{"formula": "RbSiHS", "sg": "P2_1/m, no. 11", "xc": "r2SCAN+rVV10", "calculated density [g/cm3]": 2.66, "E_hull (compound itself excluded from the hull) [meV atom⁻¹]": 29, "cohesive energy [eV per atom]": 3.52}
{"formula": "NdRh2In7", "sg": "P4/mmm, no. 123", "xc": "DFT-r2SCAN", "calculated density [g/cm3]": 8.43, "E_hull (compound itself excluded from the hull) [meV atom⁻¹]": 1, "density of states at the Fermi energy [per eV per atom]": 0.31}